tetragonal AgAu4Zn2Al (#123) | r2SCAN+rVV10 | shear modulus μ: 26 GPa | modulus of elasticity: 73 GPa
LiPbNdIrO6 (P21) | DFT-HSE06 (remark: 4f levels left out) | calculated bandgap energy: 1.16 eV
trigonal TaVO3F4 (#156) | DFT-HSE06 | calculated bandgap energy: 4.58 eV
hexagonal WN2 (#194), no spin | DFT-r2SCAN | ρ_calc: 12.33 g/cm^3 | cohesive energy Ec: 6.21 eV atom⁻¹; vs experiment: WN2 (hexagonal): density 7.7 g/cm³
monoclinic MnGeSi2N5 (#14) | DFT-r2SCAN | maximum on-site magnetic moment: 3.07 Bohr magnetons | saturation magnetization: 0.00 T | magnetic energy difference ΔE = E_other − EFM (lowest-energy other order): -254.3 meV per magnetic atom
(11-2)-oriented monoclinic Ag2TeS3 surface (#9) | r2SCAN+rVV10 | E_surf: 0.46 J m-2
tetragonal Ba3Sb2 (#122) | r2SCAN+rVV10 | shear modulus μ: 16 GPa | modulus of elasticity: 40 GPa
(01-12)-oriented rhombohedral Ir3B surface (#167) | DFT-r2SCAN | E_surf: 2.01 J m-2
SrMn2GaGe (I4mm), (104) surface | DFT-r2SCAN | E_surf: 1.09 J m-2
tetragonal YCo2Al2B (#123) | DFT-r2SCAN | bulk modulus B: 136 GPa
tetragonal CsLiMn2P2 (#129) | HSE06+D3 | magnetic moment per atom: 0.00 Bohr magnetons per atom
rhombohedral Sr2LaO3 (#166) | DFT-r2SCAN | ρ_calc: 5.11 g/cm^3 | formation energy with respect to competing phases: 74 meV/atom | cohesive energy Ec: 5.62 eV atom⁻¹ | density of states at the Fermi level: 0.17 per eV per atom
tetragonal Sr2FeGaAsO3 (#129) | DFT-PBEsol | heat of formation: -1.93 eV atom⁻¹
monoclinic Hf5NbC6 (#12) | DFT-r2SCAN | ω_log (r2SCAN): 35.6 meV | intrinsic London penetration depth calculated with r²SCAN: 50 nm | intrinsic coherence length ξ0 from r²SCAN: 6789 nm | r2SCAN-calculated λ × mean-squared phonon energy: 854 meV²
rhombohedral Ti5Te6 (#148) | r2SCAN+rVV10 | ρ_calc: 6.29 g/cm^3 | formation energy with respect to competing phases: 22 meV/atom | cohesive energy Ec: 4.44 eV atom⁻¹ | density of states at the Fermi level: 0.72 per eV per atom
(010)-oriented orthorhombic Ti2TcO6 surface (#58) | DFT-r2SCAN | E_surf: 1.01 J m-2
orthorhombic HfNi4As4 (#44) | r2SCAN+rVV10 | heat of formation: -0.48 eV atom⁻¹
NiV2Cl6 (C2/m) | r2SCAN+U | maximum on-site magnetic moment: 2.48 Bohr magnetons | saturation magnetization: 0.00 T | magnetic energy difference ΔE = E_other − EFM (lowest-energy other order): -23 meV per magnetic atom
monoclinic Ba5YO6 (#12) | DFT-r2SCAN | heat of formation: -2.85 eV atom⁻¹
Y3WN5 (P63mc) | DFT-r2SCAN | magnetic moment per atom: 0.00 Bohr magnetons per atom
cubic CaAgBi (#216), start: HSE06 | G₀W₀@HSE06 with spin-orbit coupling | energy margin of the topological classification (G0W0): 1.14 eV | signed inversion gap at the G0W0 level (negative when bands are inverted): -1.14 eV | lasting inversion energy E_inv at the G_0W_0 level: -1.14 eV
orthorhombic VNi3P3 (#36) | r2SCAN+rVV10 | magnetic moment per atom: 0.00 Bohr magnetons per atom
rhombohedral Na2Sn3S4 (#166) | r2SCAN+rVV10 | V/N: 23.6 Å³ per atom
(010)-oriented monoclinic Cs3Cd2VS6 surface (#15) | r2SCAN+rVV10 | valence band maximum below the vacuum level: 4.59 eV